Li1 Mg1 Pt1 Sn1 in F-43m, no. 216 | PBEsol | density of states within about 0.2 eV of the Fermi level 0.270 states/eV per atom | mean Fermi velocity 9.738 10⁵ m/s | shear modulus (Hill average) 45.67 GPa | Young's modulus (Hill average) 118.5 GPa | elastic constant C11 125.7 GPa | elastic constant C12 83.79 GPa
L12 Ni3Ge in Pm-3m, no. 221, uniaxial [111] strain of +0.8% | PBE (remark: doubtful) | density of states within about 0.2 eV of the Fermi level 0.500 states/eV per atom
hcp Mg, +3% biaxial (0001) strain at constant perpendicular cell length | PBEsol | density of states within about 0.2 eV of the Fermi level 0.445 states/eV per atom | mean Fermi velocity 9.304 10⁵ m/s | Drude plasma energy (mean over directions) 7.699 eV | Drude plasma energy (in the basal plane) 7.606 eV | Drude plasma energy (along c) 7.881 eV | resistivity times mean free path, ρλ (mean over directions) 9.552 10⁻¹⁶ Ω m²
Al1 Cu3 in Pm-3n, no. 223 | PBEsol | density of states within about 0.2 eV of the Fermi level 0.265 states/eV per atom
In3 Rh1 in Pm-3m, no. 221 | optB88-vdW (remark: doubtful) | density of states within about 0.2 eV of the Fermi level 0.670 states/eV per atom
As1 C1 Nb2 in P63/mmc, no. 194, in the unit cell of Nb2CSn | r²SCAN | density of states within about 0.2 eV of the Fermi level 0.555 states/eV per atom
N4 Nb1 Zr3 in P4/mmm, no. 123 | r2SCAN+D3(BJ)-ATM | density of states within about 0.2 eV of the Fermi level 0.348 states/eV per atom
La1 Zn5 in P6/mmm, no. 191 | optB88-vdW | density of states within about 0.2 eV of the Fermi level 0.413 states/eV per atom
CsCl-type YZn, +2% biaxial (001) strain at constant perpendicular cell length | AM05 | density of states within about 0.2 eV of the Fermi level 1.117 states/eV per atom | mean Fermi velocity 3.034 10⁵ m/s | energy relative to the unstrained cell 7.151 meV/atom | mean in-plane stress, positive in tension 2.829 GPa
face-centered cubic Pd, pressure: 4 GPa | rSCAN | density of states within about 0.2 eV of the Fermi level 1.973 states/eV per atom | mean Fermi velocity 3.059 10⁵ m/s
Nb1 Si2 Zr1 in R-3m, no. 166 | r²SCAN | density of states within about 0.2 eV of the Fermi level 0.544 states/eV per atom | mean Fermi velocity 3.968 10⁵ m/s | shear modulus (Hill average) 59.34 GPa | Young's modulus (Hill average) 155.1 GPa | elastic constant C11 211.6 GPa | elastic constant C12 76.59 GPa
Ni1 Pd1 Si4 in P4/mmm, no. 123 | PBEsol | density of states within about 0.2 eV of the Fermi level 0.326 states/eV per atom | Drude plasma energy (mean over directions) 5.511 eV | Drude plasma energy (in the basal plane) 5.341 eV | Drude plasma energy (along c) 5.835 eV | resistivity times mean free path, ρλ (mean over directions) 12.64 10⁻¹⁶ Ω m² | resistivity times mean free path, ρλ (in the basal plane) 13.78 10⁻¹⁶ Ω m²
K in Im-3m, no. 229, pressure: 4 GPa | PBEsol | density of states within about 0.2 eV of the Fermi level 0.688 states/eV per atom | mean Fermi velocity 7.631 10⁵ m/s | shear modulus (Hill average) 2.92 GPa | Young's modulus (Hill average) 8.25 GPa | elastic constant C11 17.44 GPa | elastic constant C12 15.39 GPa [measured: K (Im-3m) at ambient pressure: Young's modulus 3.4 GPa, C12 3.1 GPa (300 K); K (bcc, Im-3m) at ambient pressure: shear modulus 1.3 GPa, C11 3.69 GPa (single crystal)]
Al1 Ni1 Ru2 in F-43m, no. 216 | LDA | density of states within about 0.2 eV of the Fermi level 1.184 states/eV per atom | mean Fermi velocity 1.643 10⁵ m/s
Sn in Fm-3m, no. 225 | PBE+D3(BJ) | density of states within about 0.2 eV of the Fermi level 0.532 states/eV per atom | mean Fermi velocity 15.03 10⁵ m/s | Drude plasma energy (mean over directions) 11.11 eV | resistivity times mean free path, ρλ (mean over directions) 6.245 10⁻¹⁶ Ω m² | energy relative to the β-tin structure 24.54 meV/atom
Al1 Cu2 Li1 in Fm-3m, no. 225, in the unit cell of LiAg2Al | PBEsol | density of states within about 0.2 eV of the Fermi level 0.314 states/eV per atom | mean Fermi velocity 10.43 10⁵ m/s | shear modulus (Hill average) 25.36 GPa | Young's modulus (Hill average) 59.99 GPa | elastic constant C11 45.63 GPa | elastic constant C12 24.46 GPa
AlI in P63/mmc | PBEsol | density of states within about 0.2 eV of the Fermi level 0.163 states/eV per atom | mean Fermi velocity 5.586 10⁵ m/s | shear modulus (Hill average) 7.73 GPa | Young's modulus (Hill average) 19.02 GPa | elastic constant C11 13.07 GPa | elastic constant C12 4.49 GPa
HfRuTi2N4 in P4mm, on the lattice of HfZrTi2N4 | r2SCAN+SOC | density of states within about 0.2 eV of the Fermi level 0.536 states/eV per atom
delta-TiH2 | r²SCAN | density of states within about 0.2 eV of the Fermi level 0.552 states/eV per atom | mean Fermi velocity 1.981 10⁵ m/s | Drude plasma energy (mean over directions) 2.951 eV | resistivity times mean free path, ρλ (mean over directions) 10.85 10⁻¹⁶ Ω m²
C1 Mo2 N2 Nb1 in P-6m2, no. 187 | r²SCAN | density of states within about 0.2 eV of the Fermi level 0.283 states/eV per atom | shear modulus (Hill average) 241.2 GPa | Young's modulus (Hill average) 590.6 GPa | elastic constant C11 662.3 GPa | elastic constant C12 185.3 GPa | elastic constant C13 174.0 GPa
Cu1 Pt2 in P-3m1, no. 164, in the unit cell of Al2Cu | PBEsol | density of states within about 0.2 eV of the Fermi level 1.238 states/eV per atom | mean Fermi velocity 3.769 10⁵ m/s | Drude plasma energy (mean over directions) 6.864 eV | Drude plasma energy (in the basal plane) 6.988 eV | Drude plasma energy (along c) 6.607 eV | resistivity times mean free path, ρλ (mean over directions) 5.323 10⁻¹⁶ Ω m²
ordered Zr0.75Hf0.25N in Cmmm, no. 65 | r²SCAN | density of states within about 0.2 eV of the Fermi level 0.327 states/eV per atom | shear modulus (Hill average) 158.5 GPa | Young's modulus (Hill average) 396.8 GPa | Poisson's ratio (Hill average) 0.252 | longitudinal speed of sound in a polycrystal 7.357 km/s | transverse speed of sound in a polycrystal 4.237 km/s
C1 Hf1 N1 Ta1 in P3m1, no. 156, in the unit cell of HfZrCN | r²SCAN | density of states within about 0.2 eV of the Fermi level 0.184 states/eV per atom | mean Fermi velocity 4.528 10⁵ m/s | Drude plasma energy (mean over directions) 3.232 eV | Drude plasma energy (in the basal plane) 2.687 eV | Drude plasma energy (along c) 4.111 eV | resistivity times mean free path, ρλ (mean over directions) 25.70 10⁻¹⁶ Ω m²
B2 TiFe, in the unit cell of TiRe | r²SCAN (remark: doubtful) | density of states within about 0.2 eV of the Fermi level 0.824 states/eV per atom | mean Fermi velocity 4.018 10⁵ m/s | spin polarisation near the Fermi level -33.44 % | largest spin moment on one atom 2.316 μB